| Formula | Space group | Functional | Remark | E_f [eV atom⁻¹] |
|---|---|---|---|---|
| InGaScAlO6 | Cm | MACE-MPA-0 (machine-learned potential) | - | -2.6 |
| gold indium tin antimonide (Au₂InSnSb₂) | R3m | MACE-MPA-0 (machine-learned potential) | doubtful: it relaxed to a cell whose proportions differ from the given one's by over 8% | -0.1 |